Relaxed structures from a DFT study of the gas-phase ligand exchange ReF6 + TiCl4 → ReClF5 + TiCl3F

They can include metastable forms and fragments. Learned potentials proposed many of the starting structures.

The products' complex (4 Cl, 6 F, 1 Re and 1 Ti atoms, doublet), relaxed in ωB97X-D3(BJ):
12
pbc="F F F"
Re -0.805 1.365 1.138
F -1.727 2.247 -0.14
F -2.432 0.823 1.85
F -0.819 -0.157 0.07
F -0.536 -2.676 -1.244
F 0.01 0.421 2.444
F -0.867 2.85 2.227
Ti 0.993 -1.92 -1.536
Cl 2.064 -1.543 0.314
Cl 1.149 2.021 0.285
Cl 2.179 -3.312 -2.686
Cl 0.79 -0.118 -2.722

The reactants' complex (4 Cl, 6 F, 1 Re and 1 Ti atoms, doublet), relaxed in ωB97X-D3(BJ):
12
pbc="F F F"
Re -0.212 -0.66 -1.835
F -1.869 -0.812 -2.601
F -1.02 -0.293 -0.212
F 0.58 -1.026 -3.457
F -0.248 1.104 -2.261
F -0.181 -2.421 -1.399
F 1.447 -0.515 -1.074
Ti 0.289 0.915 2.547
Cl -1.849 0.884 2.809
Cl 1.182 1.697 4.346
Cl 0.836 2.209 0.905
Cl 1.045 -1.082 2.231

An intermediate (4 Cl, 6 F, 1 Re and 1 Ti atoms, doublet), relaxed in ωB97X-D3(BJ):
12
pbc="F F F"
Re 0.359 0.176 1.47
F -0.816 1.593 1.555
F 0.997 0.477 3.194
F -0.708 -0.845 2.551
F 0.539 0.582 -0.528
F 1.52 -1.229 1.187
F 1.734 1.349 1.214
Ti -0.517 -0.244 -2.029
Cl 1.258 -1.057 -2.923
Cl -1.319 -1.039 0.07
Cl -2.07 -1.459 -2.935
Cl -0.977 1.698 -2.827
